monoclinic HfO2 (P21/c), interstitial H next to interstitial H, charge -1, spin 1/2, about Ci symmetry, nucleus: Hf with 7 O at 2.05 to 2.25 Å, 4.62 Å from the atom with the most spin, mean of 2 alike / DD-PBE0 on HSE06 geometries (remark: hardly checked against measurements for such a metal; this charge is never the stable one; the orbital term is left out, and may be large; the isotropic part lacks core polarization) / isotropic hyperfine coupling constant of ¹⁷⁷Hf 9.67 MHz / axial part (A∥ − A_iso)/2 of the ¹⁷⁷Hf hyperfine tensor -0.28 MHz